DFT results

Calculations on the band of the antisymmetric deformation of CH3 bonded to C (mixed with the scissor of CH2 bonded to C and N; 4 modes per cell) at the reacting site before the step O-SiH2(NEt2)* + H2O → O-SiH2(OH)* + HNEt2 (earlier: SiH2(NEt2)2 binds at O-H and loses NEt2 as HNEt2) on amorphous InGaZnO4 with 6.9 OH per nm² (1.2 nm² cell) with r2SCAN+rVV10 (remark: one small patch, and a learned potential made the glass) yield a share of the named motion in the band of 77 %.
With r2SCAN+rVV10, we obtain for the band of the antisymmetric La-O stretch of OH bonded to La (one mode per cell) at the reacting site before the step La-O-H* + Hf(NMe2)4 → La-O-Hf(NMe2)3* + HNMe2 (earlier: LaCp3 binds at O-H and loses Cp as CpH, then H2O replaces the grafted group's Cp with OH, releasing CpH (twice)) on α-cristobalite SiO2(101) with a single-silanol density of 4.9 nm⁻² (cell area 1.6 nm²) (remark: other bonds also changed, which the equation doesn't show; less sure, as it couples to atoms that were held) a share of the named motion in the band of 71 %.
With r2SCAN+rVV10, we obtain for the band of the skeletal bend at Si bonded to C, N and two O (mixed with the skeletal bend at CH bonded to two C; the 3rd highest in wavenumber of 3 such; one mode per cell) at the reacting site after the step N-H* + SiPh(OMe)3 → N-SiPh(OMe)2* + MeOH on β-Si3N4(0001) with NH2 and NH coverages of 6.0 and 6.0 nm⁻² (cell area 1.5 nm²) (remark: the product may have lower forms; less sure, as it couples to atoms that were held) a share of the named motion in the band of 36 %.
With r2SCAN+rVV10, we obtain for the band of the bend of OH bonded to two Al (mixed with the symmetric N-C stretch of CH3 bonded to N; rock of CH3 bonded to N; the higher in wavenumber of 2 such; one mode per cell) at the reacting site before the step O-H* + O-SiMe2(NMe2)* → (O)2SiMe2* + HNMe2 (earlier: SiMe2(NMe2)2 binds at O-H and loses NMe2 as HNMe2) on hydroxylated α-Al2O3(0001) surface with 15.3 bridging OH groups per nm² (cell area 1.4 nm²) a share of the named motion in the band of 46 %.
With r2SCAN+rVV10, we obtain for the band of the skeletal bend at CH bonded to two C and Hf (mixed with the bend of CH bonded to two C and Hf; skeletal bend at Hf bonded to five C, two N and two Si; the higher in wavenumber of 2 such; one mode per cell) at the reacting site after the step HfCp(NMe2)3 → Hf(C5H5)(NMe2)2* + NMe2* on clean Si(100)-p(2×2) with buckled dimers (cell area 1.2 nm²) (remark: the product may have lower forms) a share of the named motion in the band of 52 %.
Calculations on the band of the bend of CH bonded to two C and three Mo (mixed with the bend of CH bonded to two C, Mo and Pt; the 2nd highest in wavenumber of 4 such; one mode per cell) at the reacting site after the step Pt(MeCp)Me3 → Pt(MeCp)Me2* + Me* on bare Mo(110) (1.1 nm² cell) with r2SCAN+rVV10 (remark: other bonds also changed, which the equation doesn't show; the product may have lower forms) yield a share of the named motion in the band of 35 %.
With r2SCAN+rVV10, we obtain for the band of the torsion of OH bonded to Hf (mixed with the motion of the slab's own bonds; one mode per cell) at the reacting site before the step O-H* + TaCl5 → O-TaCl4* + HCl on (-111) facet of monoclinic HfO2 hydroxylated to 2.3 terminal and 2.3 bridging OH sites per nm² (cell area 1.3 nm²) (remark: less sure, as it couples to atoms that were held) a share of the named motion in the band of 63 %.
With r2SCAN+rVV10, we obtain for the band of the umbrella of CH3 bonded to C (mixed with the antisymmetric deformation of CH3 bonded to C; 5 modes per cell) at the reacting site after the step Cu(acac)2 → Cu(acac)* + acac* on bare Ru(0001) (1.0 nm² cell) (remark: the product may have lower forms) a share of the named motion in the band of 65 %.
Calculations on the band of the antisymmetric Hf-Cl stretch of Cl bonded to Hf (mixed with the motion of the slab's own bonds; 2 modes per cell) at the reacting site after the step O-H* + HfCl4 → O-HfCl3* + HCl on Si0.5Ge0.5(100) bearing OH at the Si end and H at the Ge end of each dimer, zigzagging along the dimer row (cell area 1.2 nm²) with r2SCAN+rVV10 (remark: one random arrangement of the alloy; the product may have lower forms; less sure, as it couples to atoms that were held) yield a share of the named motion in the band of 77 %.
Calculations on the band of the bend of CH bonded to two C and two Ta (mixed with the C-C stretch of CH bonded to two C and Ta; the 5th highest in wavenumber of 9 such; 2 modes per cell) at the reacting site after the step RuCp2 → Ru(C5H5)* + C5H5* on clean Ta(110) (cell area 1.2 nm²) with r2SCAN+rVV10 (remark: the product may have lower forms) yield a share of the named motion in the band of 58 %.
With r2SCAN+rVV10, we obtain for the band of the Si-C stretch of CH3 bonded to Si (mixed with the rock of CH3 bonded to Si; 2 modes per cell) at the reacting site after the step O-H* + SiMe3(NMe2) → O-SiMe3* + HNMe2 on (0001) face of 4H-SiC with each surface silicon capped by a single OH group (cell area 1.0 nm²) (remark: an idealized termination; the product may have lower forms) a share of the named motion in the band of 56 %.
Calculations on the band of the umbrella of CH3 bonded to N (mixed with the antisymmetric deformation of CH3 bonded to N; 7 modes per cell) at the reacting site after the step Hf(NMe2)4 → Hf(NMe2)3* + NMe2* on clean Ir(111) (cell area 1.0 nm²) with r2SCAN+rVV10 (remark: the product may have lower forms) yield a share of the named motion in the band of 78 %.
Calculations on the band of the bend of NH bonded to C and two W (mixed with the bend of CH bonded to two C and W; the lower in wavenumber of 2 such; 2 modes per cell) at the reacting site after the step aniline → NHPh* + H* (aniline dissociates at a bond to H) on bare W(110) (1.1 nm² cell) with r2SCAN+rVV10 (remark: the product may have lower forms) yield a share of the named motion in the band of 45 %.
With r2SCAN+rVV10, we obtain for the band of the skeletal bend at CH bonded to two C and Rh (the 2nd highest in wavenumber of 3 such; 2 modes per cell) at the reacting site before the step C5H5* + H* → CpH (earlier: CpH dissociates at a bond to H) on clean Rh(111) (cell area 1.0 nm²) a share of the named motion in the band of 74 %.
Calculations on the band of the rock of CH3 bonded to N (mixed with the antisymmetric deformation of CH3 bonded to N; the highest in wavenumber of 3 such; one mode per cell) at the reacting site after the step SiMe3(NMe2) → SiMe3* + NMe2* on bare β-Ga2O3(010) (1.4 nm² cell) with r2SCAN+rVV10 (remark: the product may have lower forms) yield a share of the named motion in the band of 75 %.
With r2SCAN+rVV10, we obtain for the band of the skeletal bend at CH bonded to Al and two C (mixed with the skeletal bend at CH bonded to two C; one mode per cell) at the reacting site after the step RuCp2 → Ru(C5H5)* + C5H5* on clean Al(111) (cell area 1.1 nm²) (remark: the product may have lower forms) a share of the named motion in the band of 54 %.